Calculated properties

an AuCu3-type Pd3Y(111) slab (9.4 Å film) was studied in DFT-PBEsol, where its specific surface energy equals 1.61 J/m². Pt incorporated on the Cr sublattice (PtCr) (12-fold site) in monoclinic CrLaOSe2 (C2/m, #12) (1 in 6) was studied in DFT-PBEsol, where its electronic density of states near the Fermi level (within about 0.4 eV) equals 0.190 states/eV per atom, its spin polarisation in the vicinity of the Fermi level equals 5.94 %, its net spin magnetisation per cell equals 15.48 Bohr magnetons and its highest spin magnetic moment among all atomic sites equals 2.885 Bohr magnetons. Within DFT-PBEsol, a hexagonal Ti4SiC2S(11-20) slab (P-6m2, #187) (6.2 Å film) is found to have an electronic density of states near the Fermi level (within about 0.2 eV) of 0.714 states/eV per atom. As incorporated on the Se sublattice (AsSe) (site 3 of 4) in monoclinic ordered In0.125Ga0.875Se0.5S0.5 (Pm, #6) (1 in 8) was studied in HSE06+D3(BJ) (remark: doubtful: it includes the strain energy of another functional's geometry), where its substitution energy E_sub equals 1.89 eV. The (10-10) surface of NiAgCu4 (P-3m1) (6.7 Å film) was studied in DFT-PBEsol, where its net magnetic moment μ equals 0.06 μB per atom. Hf incorporated on the Ti sublattice (HfTi) (14-fold site) in orthorhombic ordered TiFe2Al0.5Ga0.5 (Pmma, #51) (25% Hf) was studied in DFT (r2SCAN) (remark: doubtful: the cells may be in different spin or electronic states, so their differences needn't come from the stated change), where its electronic density of states near the Fermi level (within about 0.4 eV) equals 0.595 states/eV per atom, its spin polarisation in the vicinity of the Fermi level equals -20.83 %, its net spin magnetisation per cell equals 11.44 Bohr magnetons and its highest spin magnetic moment among all atomic sites equals 2.296 Bohr magnetons. monoclinic AuAgRb2Cs2P2 (C2, #5) was studied in DFT (r2SCAN), where its hole effective mass m_h* harmonically averaged over directions equals 1.729 m_e, its G_VRH equals 7.72 GPa, its aggregate Young's modulus Y (VRH) equals 20.63 GPa, its formation energy referenced to the Ama2 phases of CsRbAuP and CsRbAgP equals -1.050 meV per atom, its Hill-averaged Poisson ratio equals 0.335 and its longitudinal wave velocity of the polycrystalline aggregate equals 2.494 km s⁻¹. Hf incorporated on the W sublattice (HfW) in scheelite strontium tungsten oxide (25% Hf) was studied in DFT-PBEsol (remark: doubtful: this method may have relaxed the cell to another structure than the given one), where its highest spin magnetic moment among all atomic sites equals 0.371 Bohr magnetons. cubic elemental rhodium (Rh) (Fm-3m, #225) was studied in AM05, where its electronic density of states near the Fermi level (within about 0.4 eV) equals 1.438 states/eV per atom. A neutral Nb vacancy defect (VNb) (site 1 of 5) in tetragonal RhNb14Ta (P4/mmm, #123) (32-atom cell, from the pure elements) was studied in hybrid DFT (HSE06) (remark: doubtful: it includes the strain energy of another functional's geometry), where its defect formation energy equals 3.59 eV. Within vdW-DF3-opt1, a tetragonal ordered YTe0.5Se0.5(110) slab (P4mm, #99) (5.8 Å film) is found to have an electronic density of states near the Fermi level (within about 0.2 eV) of 0.517 states/eV per atom. A 2D form of monoclinic CaSb2F12 (C2, #5) (1 layer) was studied in HSEsol, where its calculated E_g^dir equals 7.467 eV. tetragonal RhTaZr2 (P4/mmm, #123) was studied in PET-OMAD-S (machine-learned potential) (remark: without LO-TO splitting), where its highest optical phonon frequency at Γ equals 205 1/cm. Within hybrid DFT (HSE06), trigonal NiIr2Ru3 (P3m1, #156) is found to have an electronic density of states near the Fermi level (within about 0.2 eV) of 0.734 states/eV per atom. Within HSEsol, a rhombohedral ordered Ba0.5Ca0.5F(10-10) slab (R-3m, #166) (7.5 Å film) (remark: doubtful: it includes the strain energy of another functional's geometry) is found to have a specific surface energy of 0.51 J/m². Within hybrid DFT (HSE06), a neutral Ge vacancy defect (VGe) (site 5 of 5) in monoclinic ordered Sn0.25Ge0.625Si0.125 (Pm, #6) (32-atom cell, from the pure elements) (remark: doubtful: it includes the strain energy of another functional's geometry) is found to have a defect formation energy of 2.68 eV.